compound & case & method & remark & Zn 1s XPS binding energy shift (initial-state approximation) referenced to the mean of all Zn sites in the defect-free film [eV] & initial-state ΔBE(Zn 1s) vs. the same atom without the defect [eV] \\
\hline
amorphous Ga-Zn oxide (Ga:Zn = 2:1) & Zn atom (bonded to 4 O; 3.11 Å from the defect) at an O vacancy (charge 0; the missing O was bonded to 3 Ga; nearest metals Ga at 1.6 Å, Ga at 1.7 Å, Ga at 2.4 Å, Ga at 2.8 Å and Zn at 3.1 Å) & DFT-r2SCAN & not checked against measurements; a learned potential made the glass; includes a lasting rearrangement of the glass; with the core hole its sign may differ & -0.16 & 0.04 \\
low-density a-InGaZnO$_4$ model with ρ = 4.75 g·cm⁻³ & Zn atom (bonded to 4 O; 3.67 Å from the defect) at interstitial H (charge +1; as a hydroxyl; nearest metals In at 2.6 Å, In at 2.6 Å, Zn at 3.7 Å, Zn at 3.7 Å and Zn at 3.8 Å) & DFT-r2SCAN & not checked against measurements; a learned potential made the glass; without the cell's charged background, about 0.2 eV higher per unit of positive charge; with the core hole its sign may differ & -0.38 & -0.10 \\
amorphous In-Ga-Zn oxide (In:Ga:Zn = 2:1:3) & Zn atom (bonded to 4 O; 4.00 Å from the defect) at interstitial H (charge -1; as H on metal; nearest metals In at 1.7 Å, Ga at 2.6 Å, Zn at 2.7 Å, Ga at 2.8 Å and Zn at 3.1 Å) & DFT-r2SCAN & not checked against measurements; a learned potential made the glass; usually not the lowest form at this charge; includes a lasting rearrangement of the glass; without the cell's charged background, about 0.2 eV higher per unit of positive charge; with the core hole its sign may differ & -0.02 & 0.06 \\
amorphous oxide with a metal composition of In:Ga:Zn = 5:1:6 & Zn atom (bonded to 4 O; 3.84 Å from the defect) at an O vacancy holding two H (charge 0; as two H on metals; the missing O was bonded to 2 In and 1 Ga; nearest metals Ga at 1.8 Å, In at 2.1 Å, Zn at 3.0 Å, In at 3.2 Å and Zn at 3.4 Å) & DFT-r2SCAN & not checked against measurements; a learned potential made the glass; includes a lasting rearrangement of the glass; with the core hole its sign may differ & -0.23 & -0.08 \\